Calculated properties

Calculations on thermal ALD of TiSi2 on Si/Ti-terminated C54-TiSi2(131) (axes a < b < c) from TiF4, then SiH2I2 (doses: 10 Pa for 2 s then 100 Pa for 10 s, with 5 s purges) with a mean-field microkinetic model on rev-vdW-DF2 (worse than guessing on published processes) (remark: this model missed its lab check; some by-products' volatility is assumed; whether it grows is reversed if a metal atom can join or leave the film with one halogen; no growth of TiSi2; that may be false, as this functional puts deposition too far uphill) yield a net per-cycle Si growth at 100 °C of 0.00 atoms/nm², a net per-cycle Ti growth at 100 °C of 0.00 atoms/nm², a net per-cycle Si growth at 200 °C of 0.00 atoms/nm², a net per-cycle Ti growth at 200 °C of 0.00 atoms/nm², a net per-cycle Si growth at 400 °C of 0.051 atoms/nm² and a net per-cycle Ti growth at 400 °C of 0.026 atoms/nm².